Computed values

Calculations on Ag5Hg4P8Cl5 [C2/m] with r2SCAN+rVV10 yield a G of 21 GPa and a modulus of elasticity of 56 GPa.
Calculations on a chalcopyrite cadmium tin arsenide(101) slab [I-42d, tetragonal] with r2SCAN+rVV10 yield a γ_surf of 0.69 J m-2.
With r2SCANh, we obtain for monoclinic barium copper sulfide (BaCuS3) [P21/c, monoclinic] a net magnetic moment μ of 0.00 μB per atom.
With DFT (r2SCAN), we obtain for monoclinic RbYP2O7 [P21/c, monoclinic] a calculated bandgap energy of 5.80 eV.